At the transition-state theory on optB88-vdW//r2SCAN+rVV10 (no better than guessing on published processes) level, the initial uptake of tetraisopropoxohafnium with no inhibitor on bare Cu(111) against SiOCH (modelled by methylated amorphous SiO2 with 2.8 Si-CH3 and 1.4 OH per nm²) (precursor at 10 Pa) (remark: r2SCAN+rVV10 missed its lab check on sticking probabilities; first steps on ideal surfaces, not a film's selectivity; one patch of a glass that a learned potential made; the limits are for a further step that takes 1 s or no time; the slab may have a lower form; this approach missed its lab check on selectivity; uptake on Cu(111) may be too high) shows a log10 uptake-rate ratio, Cu(111) over SiOCH, at 250 °C (lower bound) of -1.0, a log10 uptake-rate ratio, Cu(111) over SiOCH, at 350 °C (lower bound) of -2.1, an upper limit of log10 of the uptake rate on Cu(111) over that on SiOCH at 250 °C of 0.0 and an upper limit of log10 of the uptake rate on Cu(111) over that on SiOCH at 350 °C of -0.1.